First-principles data

## α-SnO (P4/nmm), sheet, 3 layers
PBE+D3(BJ) results
cleavage energy: 0.58 J/m²

## SnZrS4 (P2/m), sheet, 2-layer-thick film
PBE+D3(BJ) results
cleavage energy: 0.37 J/m²

## HfTe3 (hafnium tritelluride) (P2_1/m), sheet, 3-layer-thick film
PBE+D3(BJ) results
remark: doubtful
cleavage energy: 0.80 J/m²

## GaInSe2 (P-3m1), sheet, 2-layer-thick film
r²SCAN+D3(BJ) results
cleavage energy: 0.25 J/m²

## MoWSe4 (Pmmn), sheet, 4-layer-thick film
CHGNet 0.3.0+D3(BJ) (machine-learned potential) results
cleavage energy: 0.54 J/m²

## PtSTe (P6_3mc), sheet, 2-layer-thick film
PBE+D3(BJ) results
cleavage energy: 1.05 J/m²

## Tl2O (dithallium oxide) (R-3m), sheet, 4-layer-thick film
PET-OMat-S+D3(BJ) (machine-learned potential) results
cleavage energy: 0.40 J/m²

## Sb2Se3 (antimony(III) selenide) (Pnma), sheet, 1 monolayer
PET-MAD-S 1.6+D3(BJ) (machine-learned potential) results
cleavage energy: 0.44 J/m²

## BiSbSeTe2 (P2/m), sheet, 3 layers
r²SCAN+D3(BJ) results
cleavage energy: 0.30 J/m²

## WMoS2Te2 (Cm), sheet, 2 layers
PET-OMat-S+D3(BJ) (machine-learned potential) results
cleavage energy: 0.54 J/m²

## Mo2S3Se (Pm), sheet, 1 monolayer
r²SCAN+D3(BJ) results
cleavage energy: 0.44 J/m²

## SnSSe (P6_3mc), sheet, 4-layer-thick film
r²SCAN+D3(BJ) results
cleavage energy: 0.31 J/m²